First-principles data

| Crystal | Space group | System | Functional | Surface energy [J/m^2] |
|---|---|---|---|---|
| Ti3Pt5 | Ibam | (100) slab | r²SCAN | 2.12 |